Computed values

formula	space group	case	method	remark	result
Si2Cl6* dissociation into SiCl2SiCl3* and Cl* on the Si-terminated (112) surface of tetragonal MoSi2 with 4.8 preadsorbed I atoms per nm²	-	surface cell area 1.24 nm²	harmonic transition-state theory on RPBE//rev-vdW-DF2	the barrier may be too high, as the path starts above the reactants' lowest state; the surface itself rearranges; the layer rearranges into a higher form than its reference, and a lower one may exist; may be too fast, as any rise to the separated fragments isn't counted	log10 of the reactive sticking probability at 300 °C, assuming no blocking by the layer -39.5
tantalum nitride (TaN)	P-6m2	Y diffusion via vacancies, occupying the Ta lattice site, associated with a missing Ta atom	PBEsol on r2SCAN geometries	the same calculation in r2SCAN missed its lab check	activation energy for diffusion with a frozen-in vacancy concentration 3.02 eV
α-cristobalite SiO2(101) with 4.9 single silanols per nm²	-	reaction O-Co(MeCp)* + H2O → O-Co(OH)* + MeCpH (co-reactant's ligand exchange; following O-H* + Co(MeCp)2 → O-Co(MeCp)* + MeCpH; the grafted Co is bonded to one O and one OH of the surface), 1.63 nm² cell	HSE06-D3(BJ)//r2SCAN+rVV10	r2SCAN+rVV10 missed its lab check on barriers; a higher saddle may lie on the way; a spin crossing wasn't calculated; the reference surface relaxed to a lower form	E_a from the adsorbed state 0.82 eV; transition-state energy relative to the separated reactants 0.38 eV; reverse barrier from the adsorbed products 0.80 eV; E_a,overall incl. desorption (largest energy increase from any state to a later one) 1.12 eV
alpha-Al2O3	R-3c	F_O-Hf_Al associate, charge +1, spin 1/2, about C1 symmetry, nucleus: F with 2 Al at 1.77 to 1.96 Å and 1 Hf at 2.10 Å, part of the defect, 2.1 Å from the atom with the most spin	PBEsol on HSE06 geometries	-	atomic spin population (Voronoi partitioning) 0.103 electrons
amorphous 3:2:1 indium-gallium-zinc oxide	-	In atom (with a share of the trapped electrons; neighbours O at 2.12, 2.24, 2.25, 2.34 and 2.36 Å; nearest metal In at 2.87 Å; 3.97 Å from the defect) at interstitial H (charge -1; as a hydroxyl; nearest metals Ga at 2.3 Å, Zn at 2.6 Å, In at 2.7 Å, Ga at 2.7 Å and Ga at 3.0 Å)	r²SCAN	not checked against measurements; a learned potential made the glass; it may ionize in a larger cell; metals trap two of the electrons, and in HSE06 such forms are almost never as stable as charge +1; without the cell's charged background, about 0.2 eV higher per unit of positive charge; with the core hole its sign may differ	initial-state contribution to the In 1s binding energy shift from the average over In atoms in the defect-free film 0.18 eV; In 1s binding energy shift in the initial-state approximation, relative to the same atom without the defect -0.11 eV
Cu	Fm-3m	ordered alloy with Se on 1 of 16 Cu sites, neutral Im-3m Cu15Se cell, [110] uniaxial tensile loading, all other stresses relaxed to zero	RPBE	-	true stress at 10% tensile strain 3.49 GPa
a single Mo adatom on Al(111) with In in a quarter of its top layer	-	-	transition-state theory on RPBE	not checked against measurements; the adatom is metastable, as it's lower once it enters or rearranges the surface; functionals disagree on its spin; the added element's arrangement is assumed; the prefactor is assumed, and may be tenfold off	per-path rate constant for adatom exchange with a surface atom at 25 °C 0.76 s⁻¹; per-path rate constant for adatom exchange with a surface atom at 100 °C 370 s⁻¹; per-path rate constant for adatom exchange with a surface atom at 250 °C 480000 s⁻¹; per-path rate constant for adatom exchange with a surface atom at 400 °C 2.7e+07 s⁻¹
m-ZrO2	-	Hf_Zr-N_O associate, net charge -1, at the O lattice position having 4 Zr atoms 2.15 to 2.27 Å away	r²SCAN	such values missed their lab check	initial-state ΔE_B(O 1s) w.r.t. perfect crystal (one atom at r = 3.2 Å from defect center, higher-valued of 2 site types at this r) -0.20 eV; ΔE_B(O 1s) relative to the perfect crystal (initial state, mean of 2 atoms 3.5 Å from the defect centre) -0.20 eV; initial-state O 1s core-level binding energy shift relative to the pristine crystal for an atom 4.2 Å from the defect center -0.20 eV; initial-state O 1s core-level binding energy shift relative to the pristine crystal for an atom 4.3 Å from the defect center -0.26 eV; initial-state O 1s core-level binding energy shift relative to the pristine crystal for an atom 4.7 Å from the defect center -0.23 eV
gas-phase proton-transfer reaction WOF3I + HI → WOF2I2 + HF	-	-	PW6B95-D3(BJ)//ωB97X-D3(BJ)	the same calculation in ωB97M-V missed its lab check on transition metals' reaction enthalpies	heat of reaction ΔH at 298 K 21.4 kJ mol⁻¹
amorphous Ga-Zn mixed oxide with a molar Ga-to-Zn ratio of 2:1	-	Ga atom (bonded to 4 O; 3.73 Å from the defect) at an O vacancy (charge 0; the missing O was bonded to 2 Ga and 1 Zn; nearest metals Ga at 1.6 Å, Zn at 1.8 Å, Ga at 2.3 Å, Ga at 2.5 Å and Zn at 3.4 Å)	r²SCAN	such values missed their lab check; a learned potential made the glass	C_Q(⁷¹Ga) 19.5 MHz; quadrupolar asymmetry 0.51
an antiparallel bilayer of H-WTe2 on ZrS2 in AbC BaB stacking	-	sites lettered from the bottom, anions in capitals, strained to a common lattice	rev-vdW-DF2 with spin-orbit coupling	not checked against measurements; rough, as the gap is nearly or fully closed; a negative gap means that bands overlap	calculated band gap -0.3 eV
reactant-side complex (gas-phase ligand exchange, ZrHCl3 + BH3 → ZrH2Cl2 + BH2Cl)	-	spin singlet	r2SCAN-D4//ωB97X-D3(BJ)	not checked against measurements	ΔH(298 K) relative to separated reactants -226.2 kJ mol⁻¹
Ru(0001) (clean surface)	-	ordered monolayer of the alcohol C10H5F17O (R-OH → RO* + ½ H2, R = 1H,1H,2H,2H-perfluorodecyl), 2.27 molecules per square nanometre, with 1 in the computational cell	rev-vdW-DF2	this kind of calculation missed its lab check; such changes were mostly too negative	work function change upon coating -0.07 eV
Ti on W's site in free-standing monolayer WS2 (2H) under 2% biaxial tension	-	-	rev-vdW-DF2	not checked against measurements	neutral defect formation energy referenced to hcp Ti and bcc W -0.70 eV
bare Rh(111)	-	band of the bend of CH bonded to two C and Rh (mixed with the C-C stretch of CH bonded to two C and Rh; the highest in wavenumber of 6 such; 2 modes per cell) at the reacting site after the step RuCp2 → Ru(C5H5)* + C5H5*, 1.0 nm² cell	GGA-PBEsol	not checked against measurements; the product may have lower forms	IR band intensity per simulation cell (electric field along the surface normal) 0.0 km/mol
intermediate in the aqueous cleavage of the Si-O bond of Si-OH at a bridgehead of the cage Si(OSiH2O)3SiH (a cluster model of SiO2) by OH⁻	-	3 further explicit waters, etchant at 1 mol/L, associative path; at this point: adduct	B3LYP-D4/C-PCM	-	d(Si–O) for the bond to the leaving group 1.691 Å